First-principles data

With DFT (LDA), we obtain for Nb5W (Cmmm) a DOS near E_F (about ±0.2 eV) of 1.267 states/eV per atom.
With DFT (LDA), we obtain for CoGaU (P6̄2m, #189) ((0001)-plane biaxial strain: +1.6%) a DOS near E_F (about ±0.2 eV) of 1.562 states/eV per atom, an electron spin polarization in an energy window around E_F of 51.01 % and a largest local spin magnetic moment μ_spin of 0.951 Bohr magnetons.
With r2SCAN+SOC, we obtain for Ti4VIn3 (I4/mmm) (+3% uniaxial strain along [100]) a DOS near E_F (about ±0.2 eV) of 0.569 states/eV per atom, an E(ε) − E(0) of 5.462 meV atom⁻¹ and a uniaxial stress σ (positive in tension) of 3.167 GPa.
Calculations on Al₂NiPt (Fm3̄m, #225) with DFT (LDA) yield a DOS near E_F (about ±0.2 eV) of 0.374 states/eV per atom, a Fermi velocity averaged over the Fermi surface of 8.156 10⁵ m/s, a VRH shear modulus G of 55.66 GPa, a Young's modulus (Voigt–Reuss–Hill average) of 153.2 GPa, an elastic modulus C11 of 230.9 GPa and an elastic modulus C12 of 194.6 GPa.
Calculations on Sb3GaPAs3 (Cm) (on the lattice of In3GaPAs3) with DFT-r2SCAN yield a DOS near E_F (about ±0.2 eV) of 0.398 states/eV per atom.
Calculations on PdNi2AuIn2 (Cmmm) with vdW-DF-C09 yield a DOS near E_F (about ±0.2 eV) of 0.614 states/eV per atom.
With PBEsol+U+SOC, we obtain for CeGd₂In₃ (P4/mmm, #123) a DOS near E_F (about ±0.2 eV) of 1.409 states/eV per atom, a largest local spin magnetic moment μ_spin of 7.054 Bohr magnetons and a largest magnitude of the atomic orbital moment μ_L of 0.401 Bohr magnetons.
With DFT-PBEsol, we obtain for Ba₂GeSnZn₂ (P6̄m2, #187) (-1.5% axial strain in the [0001] direction) a DOS near E_F (about ±0.2 eV) of 0.289 states/eV per atom and a uniaxial stress σ (positive in tension) of -0.808 GPa.
Calculations on Mg2ZrMoN4 (P2/m) with DFT-PBEsol yield a DOS near E_F (about ±0.2 eV) of 0.389 states/eV per atom.
Calculations on Ge₂Ta₂W (P4/mbm, #127) ((001)-plane biaxial strain: +1.5%) with DFT-HSE06 yield a DOS near E_F (about ±0.2 eV) of 0.424 states/eV per atom.
With optB86b-vdW, we obtain for NiSi (Pmmn, #59) (+1.8% shear, axes [010] and [100]) a DOS near E_F (about ±0.2 eV) of 0.290 states/eV per atom, a Fermi velocity averaged over the Fermi surface of 5.826 10⁵ m/s, an E(ε) − E(0) of 1.420 meV atom⁻¹ and a σ_shear of 2.176 GPa.
With DFT (LDA), we obtain for Se₆SnTi₂ (C2/m, #12) a DOS near E_F (about ±0.2 eV) of 0.284 states/eV per atom.